DFT results

Within MS1, cubic LiTcF₆ in Fm-3m is found to have an E_form of -2.2 eV/atom.
Within GGA-PBEsol, hexagonal Cd₃BAsO₃ in P6₃/mmc is found to have a shear modulus (VRH average) of 28.38 GPa, an E_VRH of 75.86 GPa, a single-crystal elastic constant C11 of 151.0 GPa, a single-crystal elastic constant C12 of 75.88 GPa, a single-crystal elastic constant C13 of 39.56 GPa and a single-crystal elastic constant C33 of 106.5 GPa.
MgZn3S4 in Pm was studied in r2SCAN+D3(BJ)-ATM, where its total (electronic + ionic) dielectric constant equals 8.
Within TASK, monoclinic LaYMo₂N₆ in Pm is found to have an electron effective mass m* of 0.82 m_0.
TaAl in P-6m2 was studied in r²SCAN, where its Debye temperature from elastic constants equals 405.3 K.
rhombohedral Ti₃Se in R-3c was studied in LDA, where its V/N equals 18 Å³/atom.
tetragonal Rb₂NbSeBr₄Cl in I4mm was studied in r²SCAN, where its calculated band gap equals 1.5 eV.
tetragonal AgGa₂Ge in P4/mmm (keeping the MgGa₂Ge lattice) was studied in rVV10 (remark: doubtful), where its average vF equals 11.03 10⁵ m/s.